DFT (r2SCAN) predicts that PdPtB [Fdd2] has a width of the energy range where the principal components of Re ε differ in sign of 0.00 eV and a ⟨ε_2^inter⟩ (800–2500 nm) of 35.
r2SCAN+rVV10 gives triclinic AgNbS3 [P-1] a NN Nb–S separation of 2.45 Å and a NN Ag–S separation of 2.53 Å.
DFT (r2SCAN) gives Pt2TiAl [I4/mmm] a DOS(E_F) (with SOC) of 0.72 per eV per atom and a cohesive energy including spin-orbit coupling of 5.64 eV/atom.
r2SCAN+rVV10 predicts that monoclinic Hf2VTe4 [C2/m] has a C44 of 52.6 GPa, a C55 of 40.6 GPa, a C66 of 40.7 GPa, a C15 of -16.8 GPa, a C25 of 8.7 GPa and a C35 of 11.2 GPa.
DFT (r2SCAN) gives rhombohedral La2Pd6B [R-3m] an average Bader volume per La atom of 18.7 Å3, an average Bader volume per Pd atom of 18.7 Å3 and an average Bader volume per B atom of 7.8 Å3.
r2SCAN+rVV10 predicts that Rb3Ca2NpS6 [C2/m] has an abs(m_spin) on Np (SOC) of 2.19 μB and a net spin magnetisation including spin-orbit coupling of 1.89 μB per formula unit.
DFT (r2SCAN) predicts that monoclinic CsRh2F7 [C2/c] has a m_e* along b of 2.0 m_e, an electron effective mass in a direction tilted 9 degrees from the c axis of 4.9 m_e and an effective mass of conduction electrons along a direction inclined 9° to the reciprocal lattice vector a* of 47 m_e.
DFT (r2SCAN) predicts that tetragonal Y2Au4AlSi3 [P-4m2] has a C11 of 195 GPa, a C12 of 77.7 GPa, a C13 of 98.2 GPa, a C33 of 190 GPa, a C44 of 56.7 GPa and a C66 of 52.5 GPa.
r2SCAN+rVV10 gives orthorhombic GdTeAt [Pmmn] an average spin moment m_s per Gd site including the moments it induces of 7 μB.
r2SCAN+rVV10 predicts that Th(HPO3)2 [P-3m1] has an average electron effective mass of 5.60 m_e.
r2SCAN+U predicts that Li2W(PO4)2 [P21/c] has a principal component of the electric field gradient at the lithium site of -0.125 ×10²¹ V/m², an asymmetry parameter η of the Li EFG tensor of 0.72, a magnitude of the Li quadrupole coupling constant of 0.121 MHz, a maximum lithium nuclear quadrupole resonance (NQR) frequency of 0.066 MHz, a principal component of the electric field gradient at the tungsten site of -26.2 ×10²¹ V/m² and an asymmetry parameter η of the W EFG tensor of 0.29.
r2SCAN+U gives monoclinic CaYTi2O6 [Pc] a NN Ti–O separation of 1.94 Å, a NN Y–O separation of 2.25 Å and a NN Ca–O separation of 2.30 Å.
DFT (r2SCAN) gives Ti8CoGa2 [Immm] a magnitude of the Ga quadrupole coupling constant of 9.86 MHz and a maximum gallium nuclear quadrupole resonance (NQR) frequency of 5.56 MHz.
DFT (r2SCAN) gives CaAu2InAl [P4/nmm] an average Bader charge of Ca of 1.47 e, an average Bader charge of Au of -1.75 e, an average Bader charge of In of 0.28 e and an average Bader charge of Al of 1.76 e.
DFT (r2SCAN) predicts that monoclinic Ba3Au4Si4 [C2/m] has a worst-axis resistivity scaling figure of merit ρ_0 × λ of 27.7 ×10⁻¹⁶ Ω m².
DFT (r2SCAN) gives tetragonal calcium selenate [I4_1/amd] a NN Se–O separation of 1.64 Å and a NN Ca–O separation of 2.39 Å.